Simulation summary

At the r2SCAN meta-GGA level, an extra Ru atom in amorphous La2Hf2O7 (charge +3, mean over cells' lowest sites) (remark: a learned potential made the glass) shows a Bader charge of Ru of 1.40 e and a net spin moment of 3 μB. At the RPBE + harmonic transition-state theory on rescaled rev-vdW-DF2 geometries and vibrations level, F out-diffusion at the Ru(10-11) surface (1.5 F atoms/nm², from its most stable site 2.15 to 4.3 Å deep to that up to 2.15 Å deep) (remark: not checked against measurements; metastable, as a structure with a displaced host atom lies lower; the saddle leads to a state with a displaced host atom) shows a log10 of the rate constant in s⁻¹ (200 °C) of 7.4, a log10 of the rate constant in s⁻¹ (300 °C) of 8.4 and a log10 of the rate constant in s⁻¹ (400 °C) of 9.1. According to HSE06 hybrid DFT, a vanadium substitutional on Al in AlN (charge +1, spin 1/2, about Cs symmetry, nucleus: Al with 4 N at 1.87 to 1.92 Å, 3.15 Å from the atom with the most spin, mean of 2 alike) (remark: sensitive to the k-mesh) has a quadrupole coupling eQVzz/h of ²⁷Al of 3.68 MHz, a field-gradient asymmetry η of 0.72, a net spin on the atom (in its Voronoi cell) of 0.004 electrons, a net s spin on the atom (in its PAW sphere) of 0.001 electrons and a net p spin on the atom (in its PAW sphere) of 0.002 electrons. At the HSE06 hybrid DFT level, interstitial H near the interface of orthorhombic HfO2(100) on amorphous Al2O3 (3.5 Å into the amorphous Al2O3 from interface 1, bonded to 1 O at charge +1, bonded to 2 Al at charge -1, Fermi level at the VBM of orthorhombic HfO2, against H2 molecules) (remark: one site in one model; not checked against measurements) shows a formation energy (charge 0) of 2.55 eV and a formation energy (charge -1) of 5.01 eV. At the r2SCAN+rVV10//rev-vdW-DF2 level, the reaction Ir(CH2CHCHCH2)(Cp)* → Ir(cyclo[CCHCHCHCH])(CH2CHCHCH2)* + H* on Ir(211) precovered with 1.6 (Cp) per nm² (1.82 nm² cell) (remark: the same calculation in rev-vdW-DF2 missed its lab check on clean surfaces' barriers; the barrier may be too high, as the path starts above the reactants' lowest state) shows an activation barrier from the adsorbed reactant of 0.64 eV, an energy of the transition state relative to the gas-phase reactant of -3.67 eV and an energy of the transition state less that on the clean surface, both relative to the gas of 1.14 eV. At the r2SCAN meta-GGA level, a Zn atom (bonded to 4 O at 1.85 to 2.07 Å) in amorphous indium gallium zinc oxide with an atomic ratio of In:Ga:Zn = 1:4:1 (defect-free, quenched sample 7) (remark: such values missed their lab check; a learned potential made the glass) shows a quadrupole coupling C_Q of ⁶⁷Zn of 40.1 MHz and a field-gradient asymmetry η of 0.58. At the r2SCAN meta-GGA level, In(Hf) in HfO2 (Pca2_1) (net spin 1 μB at charge -2 and 0 μB at charge -3) (remark: one charge is never the lowest (negative U); the same atoms are lower as another defect; from an extrapolated curve; such values missed their lab check) shows a relaxation energy (charge -3, from the geometry of charge -2) of 1.33 eV. According to rev-vdW-DF2//r2SCAN+rVV10, the ligand transfer F* + SiBr4 → Br* + SiFBr3, which hands Br to a top Hf atom (originally bonded to 6 F) on HfF4(100) (1.52 nm² cell) (remark: r2SCAN+rVV10 missed its lab check on barriers; a more strongly bound state lies off this path; the product has a lower form) has an overall barrier (largest rise from any state to a later one, desorption included) of 0.87 eV. At the HSE06 hybrid DFT level, the V(Zn)–Li(Zn) center in ZnO (charge -1, spin 1, about C1 symmetry, nucleus: O with 2 Zn at 1.97 Å and 1 Li at 1.99 Å, with the most spin) shows an isotropic ¹⁷O hyperfine coupling a of -25.9 MHz, an axial ¹⁷O hyperfine coupling b (A∥ = a + 2b) of -66.2 MHz, a quadrupole coupling eQVzz/h of ¹⁷O of -14.7 MHz, a field-gradient asymmetry η of 0.24, a net spin on the atom (in its Voronoi cell) of 0.914 electrons and a net s spin on the atom (in its PAW sphere) of 0.013 electrons. At the RPBE level, a 3-atom Au cluster on the bare NiAl(110) surface (unreacted with the surface) (remark: the same calculation in r2SCAN+rVV10 missed its lab check) shows an energy of the heaped or upright form less the flat-lying form of 0.40 eV. At the RPBE on rescaled r2SCAN geometries level, cleavage fracture on a (111) plane decorated with Ru_Cu substitutional defects in Cu (Fm-3m) (18.09 Ru per nm² or 1 per primitive cell of the plane, neutral cell, cut between atomic planes 2.06 Å apart) (remark: not checked against measurements; may be of another magnetic state) shows a change in the rigid work of separation per Ru atom (from the pure crystal's) of 0.26 eV, a peak traction (in rigid separation, estimated at r2SCAN's peak opening) of 23.6 GPa and a relative change in the peak traction (from the pure crystal's, estimated at r2SCAN's peak opening) of 36.3 %. According to HISS, Br(O) in β-Ga2O3 (on the O site with 3 Ga neighbours at a mean 1.91 Å, net spin 1 μB at charge +2 and 0 μB at charge +1) (remark: one charge is never the lowest (negative U); such values missed their lab check) has a relaxation energy (charge +2, from the geometry of charge +1) of 1.27 eV, a Huang Rhys factor (charge +2, from the geometry of charge +1) of 39, an effective phonon energy (charge +2, along the +2/+1 configuration coordinate) of 28 meV, a relaxation energy (charge +1, from the geometry of charge +2) of 1.52 eV, a Huang Rhys factor (charge +1, from the geometry of charge +2) of 40 and an effective phonon energy (charge +1, along the +2/+1 configuration coordinate) of 34 meV. According to r2SCAN+rVV10, a neutral S atom on Ge's site in H-terminated Ge(111) (1.25 nm² cell) (remark: includes a rearrangement of the surface; the dopant has lost some of that site's bonds) has a mean length of the S atom's bonds to the host (in the top atomic layer) of 2.42 Å. At the PBEsol on HSE06 geometries level, Sn on Zr's site in monoclinic ZrO2 (P21/c) (charge -1, spin 1/2, about C1 symmetry, nucleus: Sn with 6 O at 2.07 to 2.37 Å, part of the defect and with the most spin) (remark: this charge is never the stable one; the isotropic part lacks core polarization) shows an isotropic ¹¹⁹Sn hyperfine coupling a of -21472 MHz and an axial ¹¹⁹Sn hyperfine coupling b (A∥ = a + 2b) of -50.2 MHz. At the HSE06 hybrid DFT level, Rh(Hf) in ordered Hf0.5Zr0.5O2 (Pc) (net spin 1 μB at charge 0 and 0 μB at charge -1) (remark: such energies were too low in their lab check) shows a vertical emission energy if radiative (electron capture at charge 0) of 2.78 eV and a vertical photoionization energy (electron release from charge -1) of 4.59 eV. At the GGA-PBEsol level, Si+Ce co-substituted Hf0.5Zr0.5O2 with the tetragonal P42/nmc structure (cation-site fractions: 3.12% Si, 3.12% Ce) (stress-free, one quasi-random Hf15Zr15SiCeO64 cell) (remark: the same calculation in r2SCAN+rVV10 missed its lab check; the tetragonal cell is distorted, and is tetragonal only on average) shows an energy relative to the polar Pca21 phase of -1.9 meV per formula unit. According to r2SCAN+rVV10, the reaction Si-O + H2 → Si-H + H-O of one molecule with one Si-O bond in Zn2SiO4 glass (at one 1.68 Å bond picked as typical, with the attacked Si bonded to 4 O, and the leaving O to 1 Si and 3 Zn at angles of 87°, 108° and 108° to the bond, in the product) (remark: a learned potential made the glass; other bonds change too; reducing the cations instead may be far more favourable) has a distance from the attacked Si to the leaving O of 3.12 Å, a distance from the attacked Si to the molecule's attacking H of 1.45 Å, a distance from the molecule's attacking H to the transferred H of 2.97 Å and a distance from the leaving O to the transferred H of 0.97 Å. According to r2SCAN on r2SCAN+rVV10 geometries, a C atom (in C8H21N2Si; bonded to 3 H and C; one of 5 alike) of reacted SiH2(NHtBu)2 (split into C8H21N2Si (on Cu and O) and OH (with O from the slab, with no bond to the surface)) on bare Cu2O(111) (coverage 0.81 per nm²) (remark: another termination may be more stable; the surface is metastable, as it has a lower form; includes a rearrangement of the slab; other products may be lower) has a Bader charge of C (ground state) of -0.02 e, a Bader charge of C (with the core hole, counting its charge) of -1.12 e, an adsorbate's gain of Bader electrons with the core hole (which overstates the charge transfer) of 0.17 and a range of the initial-state C 1s shifts over the like atoms (highest less lowest) of 0.36 eV. According to transition-state theory on r2SCAN+rVV10, the reaction O-AlH2(NMe3)* + H2O → O-AlH(OH)(NMe3)* + H2 (co-reactant's ligand exchange; following O-H* + AlH3(NMe3) → O-AlH2(NMe3)* + H2; the grafted Al is bonded to one O of the surface) on OH-terminated α-cristobalite SiO2(101) with 4.9 OH nm⁻² as single silanols (1.63 nm² cell) (remark: this method missed its lab check on barriers; a higher saddle may lie on the way) has a log10 of the rate constant of crossing the barrier in s⁻¹ (from the adsorbed state, 400 °C) of 9.0. At the r2SCAN+rVV10 level, the reaction Si-H + HBr → Si-Br + H2 of one molecule with one Si-H bond in hydrogenated a-SiCN containing 21 atom % H (Si46N32C26H28 supercell) (at one 1.49 Å bond picked as typical, with the attacked Si bonded to 1 H, 1 N and 2 C, and the leaving H to 1 Si, in the product) (remark: the glass is a bond-switching model) shows a distance from the attacked Si to the molecule's Br of 2.22 Å. According to PBEsol on HSE06 geometries, Ga on Al's site next to interstitial H in theta-Al2O3 (C2/m) (charge 0, spin 1/2, on the Al site with 4 O at a mean 1.77 Å, about C1 symmetry, nucleus: O with 1 H at 1.49 Å and 3 Al at 1.79 to 1.93 Å, 1.49 Å from the atom with the most spin) (remark: this charge is never the stable one) has an isotropic ¹⁷O hyperfine coupling a of -127 MHz, an axial ¹⁷O hyperfine coupling b (A∥ = a + 2b) of -29.5 MHz, a quadrupole coupling eQVzz/h of ¹⁷O of 0.65 MHz and a net spin on the atom (in its Voronoi cell) of 0.185 electrons. At the B3LYP-D4/C-PCM level, the first transition state in the aqueous cleavage of the Si-C bond of Si(OH)2F-CH2SiH3 (a cluster model of SiC or SiCO) by water (helped by NH3) (3 further explicit waters, etchant at 1 mol/L, associative path; at this point: Si-O forms and H transfer) shows a Si-C distance (bond to the leaving group) of 1.869 Å, a magnitude of the imaginary frequency of 500 cm-1, a Si-O distance (forming bond) of 2.116 Å and an angle between the forming bond and the bond to the leaving group of 88 degrees. According to B3LYP-D4/C-PCM with no outer waters, aqueous [Ir(C3H4N2)(OH)(H2O)4]²⁺ (octahedral, singlet, ligand bound by 1 ring N, protonated at ring N; ligand, in any protonation state: pyrazole) has a bond length from Ir to the ligand's ring N of 2.009 Å, a bond length from Ir to hydroxide of 2.005 Å, a shortest bond length from Ir to water of 2.063 Å and a longest bond length from Ir to water of 2.132 Å. At the GGA-PBEsol level, monoclinic P21/c HfO2 co-doped with Si (3.12%) and Ce (3.12%) on the cation sublattice (stress-free, one quasi-random Hf30SiCeO64 cell) shows a mean static permittivity (at fixed strain) of 18.8, a lowest principal static permittivity (at fixed strain) of 16.0, a middle principal static permittivity (at fixed strain) of 18.9 and a highest principal static permittivity (at fixed strain) of 21.4.